r2SCAN+rVV10 run on tetragonal O₅PV [No. 85] finished: E_hull = 21 meV/atom, cohesive energy = 5.70 eV/atom, ρ = 3.41 g/cc